First-principles data

bixbyite In<sub>2</sub>O<sub>3</sub> (Ia-3), (C<sub>O</sub> + Ga<sub>In</sub>) complex, charge +3, spin 1/2, on the In site with 6 O at a mean 2.19 Å, about C1 symmetry, nucleus: In with 5 O at 2.08 to 2.19 Å, 4.11 Å from the atom with the most spin by PBEsol on HSE06 geometries (remark: probably depends on the cell's size) → C<sub>Q</sub>(¹¹⁵In) -177 MHz, site spin magnetisation (Voronoi-cell integration) 0.040 electrons